Computed values

At the DFT (r2SCAN) level, AlAuAg2 (No. 12) shows an absorptive part of the interband relative permittivity at 0.5 eV of 47, an absorptive part of the interband relative permittivity at 0.75 eV of 35, an absorptive part of the interband relative permittivity at 1 eV of 22, an absorptive part of the interband relative permittivity at 1.25 eV of 17, an absorptive part of the interband relative permittivity at 1.5 eV of 11 and an absorptive part of the interband relative permittivity at 2 eV of 12.

At the DFT (r2SCAN) level, Ga2Pt2Sr (No. 129) shows an absorptive part of the interband relative permittivity at 3 eV of 6.6 and an absorptive part of the interband relative permittivity at 5 eV of 4.8.

At the DFT (r2SCAN) level, Ca2RhPt3Sn4 (P-4m2) shows an absorptive part of the interband relative permittivity at 3 eV of 7.3 and an absorptive part of the interband relative permittivity at 5 eV of 6.8.

According to DFT (r2SCAN), CuIr3Y2Si4 (No. 115) has an absorptive part of the interband relative permittivity at 3 eV of 7.3 and an absorptive part of the interband relative permittivity at 5 eV of 8.2.

According to DFT (r2SCAN), La2Ni3AgSi4 (P-4m2) has an absorptive part of the interband relative permittivity at 0.5 eV of 42, an absorptive part of the interband relative permittivity at 0.75 eV of 32, an absorptive part of the interband relative permittivity at 1 eV of 28, an absorptive part of the interband relative permittivity at 1.25 eV of 23, an absorptive part of the interband relative permittivity at 1.5 eV of 15 and an absorptive part of the interband relative permittivity at 2 eV of 13.

At the DFT (r2SCAN) level, Mg5Pt10Si16 (F-43m) shows an absorptive part of the interband relative permittivity at 3 eV of 21 and an absorptive part of the interband relative permittivity at 5 eV of 10.

At the DFT (r2SCAN) level, SnNi2SrSb (No. 129) shows an absorptive part of the interband relative permittivity at 0.5 eV of 42, an absorptive part of the interband relative permittivity at 0.75 eV of 28, an absorptive part of the interband relative permittivity at 1 eV of 23, an absorptive part of the interband relative permittivity at 1.25 eV of 17, an absorptive part of the interband relative permittivity at 1.5 eV of 14 and an absorptive part of the interband relative permittivity at 2 eV of 9.7.

According to DFT (r2SCAN), Y2Ag3Ga (Pmm2) has an absorptive part of the interband relative permittivity at 0.5 eV of 87, an absorptive part of the interband relative permittivity at 0.75 eV of 50, an absorptive part of the interband relative permittivity at 1 eV of 31, an absorptive part of the interband relative permittivity at 1.25 eV of 22, an absorptive part of the interband relative permittivity at 1.5 eV of 19 and an absorptive part of the interband relative permittivity at 2 eV of 12.

At the DFT (r2SCAN) level, InIrTb4 (No. 216) shows an absorptive part of the interband relative permittivity at 0.5 eV of 75, an absorptive part of the interband relative permittivity at 0.75 eV of 52, an absorptive part of the interband relative permittivity at 1 eV of 41, an absorptive part of the interband relative permittivity at 1.25 eV of 33, an absorptive part of the interband relative permittivity at 1.5 eV of 21 and an absorptive part of the interband relative permittivity at 2 eV of 15.

According to DFT (r2SCAN), Ba2PdIn2 (C2/m) has an absorptive part of the interband relative permittivity at 3 eV of 8.3 and an absorptive part of the interband relative permittivity at 5 eV of 3.5.

At the DFT (r2SCAN) level, AgPd3La2As4 (No. 115) shows an absorptive part of the interband relative permittivity at 0.5 eV of 50, an absorptive part of the interband relative permittivity at 0.75 eV of 34, an absorptive part of the interband relative permittivity at 1 eV of 29, an absorptive part of the interband relative permittivity at 1.25 eV of 19, an absorptive part of the interband relative permittivity at 1.5 eV of 12 and an absorptive part of the interband relative permittivity at 2 eV of 15.

At the DFT (r2SCAN) level, PtRhRu (No. 44) shows an absorptive part of the interband relative permittivity at 0.5 eV of 196, an absorptive part of the interband relative permittivity at 0.75 eV of 131, an absorptive part of the interband relative permittivity at 1 eV of 122, an absorptive part of the interband relative permittivity at 1.25 eV of 76, an absorptive part of the interband relative permittivity at 1.5 eV of 56 and an absorptive part of the interband relative permittivity at 2 eV of 37.

At the DFT (r2SCAN) level, ZnRh2NiSc4 (No. 166) shows an absorptive part of the interband relative permittivity at 3 eV of 9.9 and an absorptive part of the interband relative permittivity at 5 eV of 10.

According to DFT (r2SCAN), Au2AgPd6 (No. 12) has an absorptive part of the interband relative permittivity at 0.5 eV of 106, an absorptive part of the interband relative permittivity at 0.75 eV of 52, an absorptive part of the interband relative permittivity at 1 eV of 37, an absorptive part of the interband relative permittivity at 1.25 eV of 29, an absorptive part of the interband relative permittivity at 1.5 eV of 23 and an absorptive part of the interband relative permittivity at 2 eV of 17.

At the DFT (r2SCAN) level, AuRhHf2 (No. 123) shows an absorptive part of the interband relative permittivity at 0.5 eV of 66, an absorptive part of the interband relative permittivity at 0.75 eV of 59, an absorptive part of the interband relative permittivity at 1 eV of 40, an absorptive part of the interband relative permittivity at 1.25 eV of 25, an absorptive part of the interband relative permittivity at 1.5 eV of 16 and an absorptive part of the interband relative permittivity at 2 eV of 7.5.

According to r2SCAN+rVV10, In2GaBi (P21/m) has an absorptive part of the interband relative permittivity at 3 eV of 7.7 and an absorptive part of the interband relative permittivity at 5 eV of 2.8.

According to DFT (r2SCAN), Ga4Cu3IrLa2 (No. 115) has an absorptive part of the interband relative permittivity at 0.5 eV of 115, an absorptive part of the interband relative permittivity at 0.75 eV of 53, an absorptive part of the interband relative permittivity at 1 eV of 37, an absorptive part of the interband relative permittivity at 1.25 eV of 25, an absorptive part of the interband relative permittivity at 1.5 eV of 23 and an absorptive part of the interband relative permittivity at 2 eV of 15.

At the DFT (r2SCAN) level, Ba3Ge2Si2 (No. 12) shows an absorptive part of the interband relative permittivity at 3 eV of 9.8 and an absorptive part of the interband relative permittivity at 5 eV of 7.1.

At the DFT (r2SCAN) level, Y8CP3S3 (No. 166) shows an absorptive part of the interband relative permittivity at 3 eV of 5.3 and an absorptive part of the interband relative permittivity at 5 eV of 6.5.

At the DFT (r2SCAN) level, NpUSr2N6 (No. 12) shows an absorptive part of the interband relative permittivity at 0.5 eV of 8.8, an absorptive part of the interband relative permittivity at 0.75 eV of 2.8, an absorptive part of the interband relative permittivity at 1 eV of 0.65, an absorptive part of the interband relative permittivity at 1.25 eV of 0.27, an absorptive part of the interband relative permittivity at 1.5 eV of 1.9 and an absorptive part of the interband relative permittivity at 2 eV of 8.1.

According to DFT (r2SCAN), Zn3Au2RhZr3 (No. 189) has an absorptive part of the interband relative permittivity at 3 eV of 16 and an absorptive part of the interband relative permittivity at 5 eV of 8.2.

According to DFT (r2SCAN), Ir3Y2Ge (No. 166) has an absorptive part of the interband relative permittivity at 3 eV of 13 and an absorptive part of the interband relative permittivity at 5 eV of 8.7.

At the DFT (r2SCAN) level, In3Cu4Ca2 (No. 64) shows an absorptive part of the interband relative permittivity at 3 eV of 7.4 and an absorptive part of the interband relative permittivity at 5 eV of 5.5.

At the DFT (r2SCAN) level, Zn4ZrMg3 (No. 123) shows an absorptive part of the interband relative permittivity at 0.5 eV of 25, an absorptive part of the interband relative permittivity at 0.75 eV of 31, an absorptive part of the interband relative permittivity at 1 eV of 33, an absorptive part of the interband relative permittivity at 1.25 eV of 37, an absorptive part of the interband relative permittivity at 1.5 eV of 33 and an absorptive part of the interband relative permittivity at 2 eV of 22.

At the DFT (r2SCAN) level, Mn2TaTi3 (No. 123) shows an absorptive part of the interband relative permittivity at 3 eV of 23 and an absorptive part of the interband relative permittivity at 5 eV of 12.

According to DFT (r2SCAN), La3RhPt2In3 (P-62m) has an absorptive part of the interband relative permittivity at 0.5 eV of 75, an absorptive part of the interband relative permittivity at 0.75 eV of 34, an absorptive part of the interband relative permittivity at 1 eV of 24, an absorptive part of the interband relative permittivity at 1.25 eV of 21, an absorptive part of the interband relative permittivity at 1.5 eV of 18 and an absorptive part of the interband relative permittivity at 2 eV of 17.

According to DFT (r2SCAN), Rh2Ti3 (No. 123) has an absorptive part of the interband relative permittivity at 0.5 eV of 94, an absorptive part of the interband relative permittivity at 0.75 eV of 58, an absorptive part of the interband relative permittivity at 1 eV of 38, an absorptive part of the interband relative permittivity at 1.25 eV of 25, an absorptive part of the interband relative permittivity at 1.5 eV of 21 and an absorptive part of the interband relative permittivity at 2 eV of 15.

According to DFT (r2SCAN), CaLa2Zn2 (Cmcm) has an absorptive part of the interband relative permittivity at 3 eV of 7.3 and an absorptive part of the interband relative permittivity at 5 eV of 3.9.

According to DFT (r2SCAN), LaB2C2 (P4/mbm) has an absorptive part of the interband relative permittivity at 3 eV of 5.3 and an absorptive part of the interband relative permittivity at 5 eV of 5.7.

According to DFT (r2SCAN), SnIn2 (No. 12) has an absorptive part of the interband relative permittivity at 3 eV of 6.3 and an absorptive part of the interband relative permittivity at 5 eV of 2.4.

At the DFT (r2SCAN) level, Tl9Pd13 (No. 164) shows an absorptive part of the interband relative permittivity at 0.5 eV of 116, an absorptive part of the interband relative permittivity at 0.75 eV of 69, an absorptive part of the interband relative permittivity at 1 eV of 43, an absorptive part of the interband relative permittivity at 1.25 eV of 28, an absorptive part of the interband relative permittivity at 1.5 eV of 22 and an absorptive part of the interband relative permittivity at 2 eV of 16.

According to DFT (r2SCAN), thiospinel V2CuS4 has an absorptive part of the interband relative permittivity at 3 eV of 9.2 and an absorptive part of the interband relative permittivity at 5 eV of 7.5.